Calculations on a dilute Cu impurity in tetragonal WMo4Si3 (I4/mcm) with r2SCAN yield a solution enthalpy ΔH_sol of copper of 0.47 eV, a ΔH_sol(Cu) at saturation of 0.47 eV, a lattice volume change per dissolved copper atom of 0.3 Å3 and a solution enthalpy difference (at saturation minus from the element) of 0.00 eV.
Calculations on the (150) surface of YGe3 (Cmcm) with r2SCAN yield a vacuum work function of 3.9 eV.
With r2SCAN, we obtain for HgIn2S4 (Fd-3m) a heat of formation of -0.6 eV atom⁻¹.
Calculations on trigonal HfTi2Al2N2 (P-3m1) with r2SCAN yield a volumetric mass density of 6.34 g/cm3, an energy above the lowest-energy combination of other phases of 176 meV atom⁻¹, a cohesion energy of 5.81 eV atom⁻¹ and a N(EF) of 0.52 per eV per atom.
With r2SCAN, we obtain for monoclinic ThHfO4 (P2/c) a computed lowest direct bandgap of 5.17 eV.
Calculations on trigonal BeCO3 (P3_121) with HSE06 yield a computed lowest direct bandgap of 8.18 eV.
With HSE06, we obtain for SrTiSiO5 (P21/c) a computed bandgap energy of 4.7 eV.
With r2SCAN, we obtain for PtAlSi (Cmce) a net spin moment of 0.0 μB per atom.